* MgZnO2 (Pmc21) with W on 6.25% of the Zn sites (1.3×10²¹ cm⁻³), ordered alloy, periodic array of neutral dopants, at the undoped r2SCAN lattice, site symmetry 1, no spin-orbit coupling: LAK on r2SCAN geometries (remark: not checked against measurements; another form is close in energy, and other methods may prefer it) theoretical Ē_IB,maj − E_VBM of the lowest in-gap impurity band 1.80 eV, theoretical lower edge of the lowest majority-spin in-gap impurity band relative to the VBM 1.62 eV, theoretical maximum energy of the lowest majority-spin defect band in the gap above the valence band edge 1.93 eV, filling fraction of the lowest in-gap impurity band in the majority spin channel 100 %, tungsten share of the lowest majority-spin impurity-derived band in the band gap 55 %, share on W's neighbours of the lowest majority-spin impurity band in the gap 20 %
* 3C-SiC (space group F-43m) doped with 3.0×10²¹ cm⁻³ In occupying 6.25% of the C sites, neutral dopants arranged periodically, fixed undoped r2SCAN cell, without spin-orbit interaction: LAK on r2SCAN geometries (remark: not checked against measurements; the valence band edge is ill-defined) theoretical Ē_IB,maj − E_VBM of the lowest in-gap impurity band 1.07 eV, theoretical lower edge of the lowest majority-spin in-gap impurity band relative to the VBM 0.86 eV, theoretical maximum energy of the lowest majority-spin defect band in the gap above the valence band edge 1.54 eV, filling fraction of the lowest in-gap impurity band in the majority spin channel 100 %, indium share of the lowest majority-spin impurity-derived band in the band gap 32 %, share on In's neighbours of the lowest majority-spin impurity band in the gap 27 %
* heavily Be-doped 4H-SiC (P6_3mc) with 6.25% substitution on the C sublattice (3.0×10²¹ cm⁻³), ordered neutral k-site dopants, 4 Si neighbors, undoped-host lattice (r2SCAN), site sym. 3m, w/o SOC: r2SCAN meta-GGA (remark: not checked against measurements; another form is close in energy, and other methods may prefer it; the valence band edge is ill-defined) theoretical Ē_IB,maj − E_VBM of the lowest in-gap impurity band 0.07 eV, theoretical lower edge of the lowest majority-spin in-gap impurity band relative to the VBM -0.66 eV, theoretical maximum energy of the lowest majority-spin defect band in the gap above the valence band edge 0.88 eV, filling fraction of the lowest in-gap impurity band in the majority spin channel 100 %, beryllium share of the lowest majority-spin impurity-derived band in the band gap 24 %, share on Be's neighbours of the lowest majority-spin impurity band in the gap 32 %
* hexagonal SiC (4H, P6₃mc) with 1.3×10²¹ V atoms/cm³ occupying 2.78% of the C positions, supercell with periodic neutral dopants, hexagonal site, 4 nearest-neighbour Si, lattice vectors of the undoped host (r2SCAN), site symmetry m, scalar-relativistic (no SOC): LAK on r2SCAN geometries (remark: not checked against measurements; another form is close in energy, and other methods may prefer it) theoretical Ē_IB,maj − E_VBM of the lowest in-gap impurity band 0.41 eV, theoretical lower edge of the lowest majority-spin in-gap impurity band relative to the VBM 0.32 eV, theoretical maximum energy of the lowest majority-spin defect band in the gap above the valence band edge 0.47 eV, filling fraction of the lowest in-gap impurity band in the majority spin channel 100 %, vanadium share of the lowest majority-spin impurity-derived band in the band gap 49 %, share on V's neighbours of the lowest majority-spin impurity band in the gap 19 %
* heavily doped AlSb (F-43m) with 3.12% substitution of Sb by O ([O] = 5.4×10²⁰ cm⁻³), neutral dopants repeated periodically, r2SCAN-rVV10 lattice constants of the undoped host, site symmetry 3m, SOC neglected: r2SCAN meta-GGA (remark: not checked against measurements) theoretical Ē_IB,maj − E_VBM of the lowest in-gap impurity band 0.32 eV, theoretical lower edge of the lowest majority-spin in-gap impurity band relative to the VBM 0.10 eV, theoretical maximum energy of the lowest majority-spin defect band in the gap above the valence band edge 0.38 eV, filling fraction of the lowest in-gap impurity band in the majority spin channel 99 %, oxygen share of the lowest majority-spin impurity-derived band in the band gap 6 %, share on O's neighbours of the lowest majority-spin impurity band in the gap 25 %